WC run on Cs4Pb2Cl4IBr3 (Amm2) (remark: doubtful: it includes the strain energy of another functional's geometry) finished: E_mix (ref. Cs2PbCl2Br2 and Cs2PbCl2I2, both I4/mmm) = 1.608 meV atom⁻¹